First-principles data

Compound; Case; Method; Remark; Contrib. of named motion to band [%]
α-cristobalite SiO2(101) with a single-silanol density of 4.9 nm⁻²; "band of the bend of OH bonded to Si (mixed with the Si-O stretch of OH bonded to Si; motion of the slab's own bonds; the highest in wavenumber of 3 such; one mode per cell) at the reacting site after the step Hf-O-H* + ZrCl4 → Hf-O-ZrCl3* + HCl (earlier: HfCl4 binds at O-H and loses Cl as HCl, then H2O replaces the grafted group's Cl with OH, releasing HCl (three times)), cell covering 1.6 square nanometres"; r²SCAN+rVV10; the product may have lower forms; 39
hydroxylated α-Al2O3(0001) surface with 15.3 bridging OH groups per nm²; "band of the bend of OH bonded to two Al (mixed with the Al-O stretch of OH bonded to two Al; the 4th highest in wavenumber of 4 such; one mode per cell) at the reacting site after the step O-H* + O-MoF5* → (O)2MoF4* + HF (earlier: MoF6 binds at O-H and loses F as HF), cell covering 1.4 square nanometres"; r²SCAN+rVV10; "the product may have lower forms; less sure, as it couples to atoms that were held"; 45
Si(001)-2×1 with adsorbed H on all spectator sites; "band of the rock of BH2 bonded to two Si (mixed with the twist of BH2 bonded to two Si; one mode per cell) at the reacting site after the step B2H6(g) → BH3* + BH3(g) (at the two atoms of one dimer (bare Si and bare Si)), cell covering 2.4 square nanometres"; r²SCAN+rVV10; the product may have lower forms; 65
hydroxylated m-HfO2(-111) (2.3 terminal OH and 2.3 μ-OH per nm²); "band of the skeletal bend at Si bonded to two C, N and O (the lower in wavenumber of 2 such; 2 modes per cell) at the reacting site after the step O-H* + SiMe2(NMe2)2 → O-SiMe2(NMe2)* + HNMe2, cell covering 1.3 square nanometres"; r²SCAN+rVV10; "the product may have lower forms; less sure, as it couples to atoms that were held"; 38
bare Ru(0001); "band of the skeletal bend at N bonded to two C and two Ru (mixed with the antisymmetric Ru-N stretch of N bonded to two C and two Ru; one mode per cell) at the reacting site after the step Hf(NMe2)4 → Hf(NMe2)3* + NMe2*, 1.0 nm² cell"; r²SCAN+rVV10; the product may have lower forms; 40
AlN(10-10) with 1 ML NH2 atop surface Al and 1 ML H atop surface N (one per site); "band of the bend of NH bonded to Al and Hf (the higher in wavenumber of 2 such; one mode per cell) at the reacting site after the step N-H* + Hf(NEtMe)4 → N-Hf(NEtMe)3* + HNEtMe, cell covering 0.9 square nanometres"; r²SCAN+rVV10; "noisy force constants; the product may have lower forms"; 71
(2×1)-reconstructed Ge(100) surface with each dimer atom capped by a single H; band of the twist of CH2 bonded to C and N (3 modes per cell) at the reacting site after the step Ge-H* + Hf(NEtMe)4 → Ge-Hf(NEtMe)3* + HNEtMe, cell covering 1.3 square nanometres; r²SCAN+rVV10; the product may have lower forms; 68
clean GaN(0001)-2×2 with Ga adatoms; "band of the wag of H bonded to two Ga (mixed with the bend of GaH bonded to three N; one mode per cell) at the reacting site after the step H2(g) → H* + H* (at an adatom and the nearest rest atom (bare Ga and bare Ga)), 1.0 nm² cell"; r²SCAN+rVV10; "the product may have lower forms; less sure, as it couples to atoms that were held"; 68
hydroxylated monoclinic ZrO2(-111), with 4.5 bridging OH per nm²; "band of the skeletal bend at Zr bonded to Cl and six O (mixed with the Hf-O stretch of O bonded to Hf and two Zr; bend of OH bonded to Hf and Zr; one mode per cell) at the reacting site after the step O-H* + HfCl4 → O-HfCl3* + HCl, 1.3 nm² cell"; r²SCAN+rVV10; the product may have lower forms; 30
β-Si3N4(0001) with 6.0 Si-H and 6.0 NH per nm²; "band of the bend of SiH bonded to three N (the lower in wavenumber of 2 such; 15 modes per cell), cell covering 1.5 square nanometres"; r²SCAN+rVV10; -; 77
H-saturated Si0.5Ge0.5(100)-(2×1) with one H per dimerized surface atom; "band of the Mo-Si stretch of Si bonded to two Ge, Mo and Si (mixed with the motion of the slab's own bonds; one mode per cell) at the reacting site after the step Si-H* + MoO2Cl2 → Si-MoO2Cl* + HCl, cell covering 1.2 square nanometres"; r²SCAN+rVV10; "one random arrangement of the alloy; the product may have lower forms; less sure, as it couples to atoms that were held"; 51
amorphous Ta2O5 with 4.7 OH per nm²; "band of the bend of OH bonded to Ta (mixed with the Ta-O stretch of OH bonded to Ta; the 3rd highest in wavenumber of 3 such; one mode per cell), 1.3 nm² cell"; r²SCAN+rVV10; "one small patch, and a learned potential made the glass; less sure, as it couples to atoms that were held"; 61
bare W(110); "band of the up-and-down vibration of H bonded to three W (mixed with the in-plane vibration of H bonded to three W; 2 modes per cell) at the reacting site after the step H2 → H* + H* (H2 dissociates at a bond to H), 1.1 nm² cell"; r²SCAN+rVV10; the product may have lower forms; 60
OH-covered β-Ga2O3(010) with 5.8 terminal OH nm⁻² and 5.8 bridging OH nm⁻²; "band of the Ga-O stretch of OH bonded to Ga (mixed with the antisymmetric Ga-O stretch of OH bonded to two Ga; the 2nd highest in wavenumber of 3 such; 2 modes per cell), cell covering 1.4 square nanometres"; r²SCAN+rVV10; "noisy force constants; less sure, as it couples to atoms that were held"; 56